Simulation summary

r2SCAN on HSE06 geometries gives the C-C pair (C$_{N}$–C$_{N}$) in c-boron nitride (charge +1, spin 1/2, about C2v symmetry, nucleus: B with 3 N at 1.51 to 1.53 Å, 1.93 Å from the atom with the most spin, mean of 2 alike) an e²qQ/h for ¹¹B of 2.33 MHz and a net spin within the atom's Voronoi cell of 0.028 electrons.